Computed values

- monolayer WSe2 channel with a SiO1.45N0.36 dielectric: r²SCAN (remark: a learned potential made the glass; this method failed its lab check) density of the dielectric 2.407 g/cc, optical dielectric constant of the insulator 2.474
- CoAl/SiGe(110) interface: r2SCAN with HSE06 band edges (remark: this method failed its lab check) electron barrier height 0.64 eV, hole barrier height 0.40 eV
- PtGa2/AlN(000-1) interface: r2SCAN with HSE06 band edges (remark: this method failed its lab check) electron barrier height 2.67 eV, hole barrier height 2.94 eV
- Pca21 HfO2(210)/P4/mmm TiAl(101): r2SCAN+rVV10 (remark: this method missed its lab check) bulk static dielectric constant of the film material along the film normal 19.4, bulk ε∞ of the film material along the surface normal 4.71
- C2/m CuAl(10-1)/F-43m AlP(100): r2SCAN+rVV10 (remark: this method failed a lab check: work of separation) interfacial work of separation 1.77 J m-2
- vertical PtSTe/MoTeS heterostructure of monolayers: r2SCAN+rVV10 with HSE06 band edges (remark: this method failed a lab check: barrier for holes) VBM of the bottom layer relative to the top layer -1.065 eV
- ZrSi2/Si(001) interface, with Pt segregated at the interface: r²SCAN specific interface energy γi 0.57 J m-2
- F-43m GaN(110) deposited on P213 RuSi(110): r2SCAN+rVV10 with HSE06 band edges VBM of the film relative to the substrate -2.47 eV, CBM of the film relative to the substrate -0.16 eV
- HfGe2/CdSe(10-10) interface: r²SCAN specific interface energy γi -0.17 J m-2
- VSe2 contact to monolayer MoS2: r2SCAN+rVV10 with HSE06 band edges (remark: this method failed a lab check: a barrier's change between two contacts, against spectra) electron barrier height 0.973 eV, hole barrier height 1.104 eV
- Fm-3m CaTe(100) on Pnma YF3(010): r2SCAN+rVV10 interfacial work of separation 0.39 J m-2, closest atomic contact across the interface 2.34 Å, interface dipole -0.04 eV
- Ni2P/InAlAs2(001) interface: r²SCAN specific interface energy γi 0.85 J m-2
- amorphous SiO2/largely crystalline HfO2 with an oxide layer of 75% Dy and 25% Al: r²SCAN (remark: a learned potential made the glass) threshold-voltage change (ΔVTH) -0.287 V, thickness increment Δt 2.371 Å, energy per cation relative to the crystalline oxide 0.004 eV
- monolayer GaSe on Nb(100): r2SCAN+rVV10 with HSE06 band edges (remark: the sheet didn't stay whole; this method failed a lab check: a barrier's change between two contacts, against spectra) electron barrier height 1.718 eV, hole barrier height 1.269 eV
- SnTi on amorphous Al2O3: r²SCAN (remark: a learned potential made the glass) Φm,vac (separated metal slab) 4.181 eV, unrelaxed W_sep 0.758 J m-2
- I-42d CuGaTe2(110) deposited on F-43m InP(110): HSE06 (remark: this method missed its lab check) CBM of the film relative to the substrate 0.55 eV
- Ia-3 Lu2O3(110) deposited on Ia-3 In2O3(110): r2SCAN+rVV10 with HSE06 band edges VBM of the film relative to the substrate -0.08 eV, CBM of the film relative to the substrate 3.03 eV
- F-43m AlSb(110) deposited on I-42d ZnSnSb2(110): r2SCAN+rVV10 with dielectric-dependent hybrid r2SCAN band edges (remark: not checked against measurements) VBM of the film relative to the substrate -0.62 eV, CBM of the film relative to the substrate 0.74 eV
- I-42d CdSnAs2(110) deposited on I-42d CuInTe2(110): r2SCAN+rVV10 (remark: not checked against measurements) VBM of the film relative to the substrate -0.41 eV, CBM of the film relative to the substrate -0.70 eV
- Pnnm CrB4(001)/Pnma YScO3(110): r2SCAN+rVV10 with HSE06 band edges (remark: this method failed a lab check: a barrier's change between two metals on one substrate) electron barrier height 2.72 eV, hole barrier height 3.59 eV
- Pm-3m RuAl(100) on I4/mcm Zr2Si(001): r2SCAN+rVV10 interfacial work of separation 6.43 J m-2, closest atomic contact across the interface 2.35 Å, ΔΦ (film relative to the substrate) 0.16 eV
- FeW on amorphous SiO2: r²SCAN (remark: a learned potential made the glass) WF_eff 4.224 eV, Φm,vac (separated metal slab) 4.344 eV, unrelaxed W_sep 1.393 J m-2
- Sb in place of Si at the interface of ZrSi(001) on Si(111), 1.95×10¹⁴ per cm²: HSE06 (remark: the Fermi level reaches a band edge; an idealized interface; the same calculation in r2SCAN failed its lab check) ΦBn 0.03 eV, hole Schottky barrier height 1.12 eV
- Pnma MoGe2(101)/I-43d Bi4Ge3O12(100): r2SCAN+rVV10 (remark: this method failed a lab check: work of separation) interfacial work of separation 1.49 J m-2